Calculations on AgInCl4 (space group C2/m) (+0.75% biaxial strain in the (100) plane) with PET-OMAD-S+D3(BJ) (machine-learned potential) yield a mean atomic volume of 23.5 Å3/atom.

With PBE+D3(BJ), we obtain for CdZnSeTe (space group P3m1) a mean atomic volume of 28.5 Å3/atom.

With DFT-PBEsol, we obtain for TiNb2N3 (space group C2/m, No. 12) (+0.5% (001) biaxial strain) a mean atomic volume of 10.2 Å3/atom.

With DFT (LDA), we obtain for ordered In0.25Ga0.75Sb (space group R3m, No. 160) a mean atomic volume of 29.1 Å3/atom.